## hexagonal MgB<sub>2</sub>(0001), outermost layer half a plane of Mg, subsurface 2 B
r2SCAN meta-GGA results
outward displacement of the outermost Mg atoms relative to the slab centre: -0.22 Å

## Mo<sub>3</sub>La<sub>2</sub>O<sub>12</sub>(010) [C2/c, No. 15], outermost layer 4 O, subsurface 2 O
r2SCAN meta-GGA results
outward displacement of the outermost O atoms relative to the slab centre: -0.02 Å

## Ba<sub>3</sub>Si<sub>2</sub>B<sub>6</sub>O<sub>16</sub>(011) [P-1, No. 2], outermost layer O, subsurface BO<sub>2</sub>
r2SCAN meta-GGA results
outward displacement of the outermost O atoms relative to the slab centre: -0.19 Å

## NbSr<sub>2</sub>N<sub>3</sub>(001) [C2/c, No. 15], outermost layer N, subsurface Sr
r2SCAN meta-GGA results
outward displacement of the outermost N atoms relative to the slab centre: -0.14 Å

## Ti5Ga3 [P63/mcm], (0001) surface, ending in half a plane of Ti over Ti3Ga3
r2SCAN meta-GGA results
outward displacement of the outermost Ti atoms relative to the slab centre: -0.06 Å

## InTe2Se [P21/m], (001) surface, ending in Te over Te and In
r2SCAN+rVV10 results
outward displacement of the outermost Te atoms relative to the slab centre: 0.00 Å

## Y<sub>4</sub>N<sub>2</sub>Te<sub>2</sub>Se(001) [C2/m, No. 12], outermost layer Te, subsurface Y
r2SCAN meta-GGA results
outward displacement of the outermost Te atoms relative to the slab centre: -0.17 Å

## Cs<sub>3</sub>SbO<sub>3</sub>(110) [P2<sub>1</sub>3, No. 198], outermost layer O, subsurface CsO<sub>2</sub>
r2SCAN+rVV10 results
outward displacement of the outermost O atoms relative to the slab centre: -0.34 Å

## GeSiS<sub>4</sub>(001) [I-4, No. 82], outermost layer half a plane of Ge, subsurface 2 S
r2SCAN meta-GGA results
outward displacement of the outermost Ge atoms relative to the slab centre: -0.80 Å

## ScRuSi [P-62m], (10-10) surface, ending in Sc over Si
r2SCAN meta-GGA results
outward displacement of the outermost Sc atoms relative to the slab centre: -0.10 Å

## SmMn$_2$Si$_2$(1 0 3) slab [I4/mmm, no. 139], top layer Mn, then Si
r2SCAN meta-GGA results
outward displacement of the outermost Mn atoms relative to the slab centre: -0.13 Å

## Rh<sub>3</sub>ZrB(110) [Pm-3m, No. 221], outermost layer half a plane of Rh, subsurface ZrRhB
r2SCAN meta-GGA results
outward displacement of the outermost Rh atoms relative to the slab centre: -0.20 Å

## C49 TiSi<sub>2</sub>(110), outermost layer Ti, subsurface Si
r2SCAN meta-GGA results
outward displacement of the outermost Ti atoms relative to the slab centre: -0.21 Å

## SrBr<sub>2</sub>·H<sub>2</sub>O(100) [Pnma, No. 62], outermost layer Br, subsurface BrH
r2SCAN meta-GGA results
outward displacement of the outermost Br atoms relative to the slab centre: -0.01 Å

## PtMn<sub>3</sub>(111) [P-4m2, No. 115], outermost layer PtMn3, subsurface PtMn3
r2SCAN meta-GGA results
outward displacement of the outermost Mn atoms relative to the slab centre: 0.04 Å
outward displacement of the outermost Pt atoms relative to the slab centre: -0.10 Å

## VS(10-12) [P6<sub>3</sub>/mmc, No. 194], outermost layer S, subsurface 2 V
r2SCAN meta-GGA results
outward displacement of the outermost S atoms relative to the slab centre: 0.00 Å

## FeCuSr<sub>2</sub>O<sub>3</sub>S(001) [P4/nmm, No. 129], outermost layer O, subsurface Sr
r2SCAN meta-GGA results
outward displacement of the outermost O atoms relative to the slab centre: -0.01 Å

## BaMoP<sub>2</sub>O<sub>8</sub>(110) [P-1, No. 2], outermost layer O, subsurface O
r2SCAN+U results
outward displacement of the outermost O atoms relative to the slab centre: -0.76 Å

## Ti<sub>3</sub>Mg<sub>2</sub>O<sub>8</sub>(31-1) [C2/m, No. 12], outermost layer O, subsurface O and TiO
r2SCAN meta-GGA results
outward displacement of the outermost O atoms relative to the slab centre: 0.03 Å

## EuCsBr<sub>3</sub>(010) [Pnma, No. 62], outermost layer half a plane of CsBr, subsurface Br
r2SCAN+rVV10 results
outward displacement of the outermost Cs atoms relative to the slab centre: -0.26 Å
outward displacement of the outermost Br atoms relative to the slab centre: 0.07 Å

## ε-TiO(10-10), outermost layer half a plane of TiO, subsurface Ti
r2SCAN meta-GGA results
outward displacement of the outermost O atoms relative to the slab centre: -0.10 Å
outward displacement of the outermost Ti atoms relative to the slab centre: -0.14 Å

## Nb<sub>2</sub>Se(001) [C2/m, No. 12], outermost layer Nb, subsurface Se
r2SCAN meta-GGA results
outward displacement of the outermost Nb atoms relative to the slab centre: -0.35 Å

## Cd<sub>2</sub>SrSb<sub>2</sub>(0001) [P-3m1, No. 164], outermost layer Cd, subsurface Sb
r2SCAN+rVV10 results
outward displacement of the outermost Cd atoms relative to the slab centre: -0.30 Å

## LaIrPtAl2 [P4/nmm], (101) surface, ending in La over IrAl
r2SCAN meta-GGA results
outward displacement of the outermost La atoms relative to the slab centre: -0.18 Å

## La<sub>2</sub>O<sub>2</sub>CN<sub>2</sub>(10-10) [P-3m1, No. 164], outermost layer half a plane of CN<sub>2</sub>, subsurface LaO
r2SCAN meta-GGA results
outward displacement of the outermost C atoms relative to the slab centre: -0.28 Å

## Co<sub>2</sub>CeSi<sub>2</sub>(001) [I4/mmm, No. 139], outermost layer half a plane of Ce, subsurface Si
r2SCAN meta-GGA results
outward displacement of the outermost Ce atoms relative to the slab centre: -0.27 Å

## ε-W<sub>2</sub>C(10-10), outermost layer half a plane of W<sub>2</sub>C, subsurface W<sub>2</sub>C
r2SCAN meta-GGA results
outward displacement of the outermost W atoms relative to the slab centre: -0.28 Å
outward displacement of the outermost C atoms relative to the slab centre: 0.07 Å

## KNH2SO3 [Pbcm], (100) surface, ending in K over N
r2SCAN meta-GGA results
outward displacement of the outermost K atoms relative to the slab centre: -0.27 Å

## C12H8Cl2CoN4S2 [P-1], (001) surface, ending in Cl over Cl, H and C
r2SCAN+rVV10 results
outward displacement of the outermost Cl atoms relative to the slab centre: -0.12 Å

## YRhSi [Pnma], (101) surface, ending in Y2Si over Rh
r2SCAN meta-GGA results
outward displacement of the outermost Si atoms relative to the slab centre: -0.11 Å
outward displacement of the outermost Y atoms relative to the slab centre: -0.01 Å

## Sc<sub>6</sub>PTe<sub>3</sub>Se<sub>2</sub>(131) [C2/m, No. 12], outermost layer Sc, subsurface Sc<sub>4</sub>PTe<sub>3</sub>Se<sub>2</sub>
r2SCAN meta-GGA results
outward displacement of the outermost Sc atoms relative to the slab centre: -0.48 Å

## ZrSrSi<sub>2</sub>O<sub>7</sub>(30-2) [P2<sub>1</sub>/c, No. 14], outermost layer SrZrSiO<sub>4</sub>, subsurface O
r2SCAN meta-GGA results
outward displacement of the outermost Sr atoms relative to the slab centre: -0.21 Å
outward displacement of the outermost Zr atoms relative to the slab centre: -0.27 Å
outward displacement of the outermost Si atoms relative to the slab centre: -0.48 Å